Computed values

crystal; theory; remark; result
symmetric Σ17(334)[11̄0] tilt boundary in face-centered cubic copper; DFT (r2SCAN); "this method missed its lab check; a lower structure may exist; may depend on the cell's size"; "excess energy of the grain boundary per unit area 0.61 J/m2; interfacial excess volume per unit area 0.07 Å"
Σ43 (761)[-111] symmetric tilt grain boundary in fcc Al; DFT (r2SCAN); this method missed its lab check; "excess energy of the grain boundary per unit area 0.514 J/m2; interfacial excess volume per unit area 0.32 Å"
Σ75 (7-51)[11-2] symmetric tilt grain boundary in fcc Ir; DFT (PBEsol); the same calculation in r2SCAN missed its lab check; excess energy of the grain boundary per unit area 1.886 J/m2
Σ25 (534)[11-2] symmetric tilt grain boundary in bcc W; DFT (r2SCAN); this method missed its lab check; "excess energy of the grain boundary per unit area 2.561 J/m2; interfacial excess volume per unit area 0.26 Å"
Σ37 (743)[-111] symmetric tilt grain boundary in bcc Mo; DFT (r2SCAN); this method missed its lab check; "excess energy of the grain boundary per unit area 1.596 J/m2; interfacial excess volume per unit area 0.15 Å"
Σ17 (530)[001] symmetric tilt grain boundary in CsCl-type NiAl; DFT (r2SCAN); not checked against measurements; "excess energy of the grain boundary per unit area 1.209 J/m2; interfacial excess volume per unit area 0.32 Å"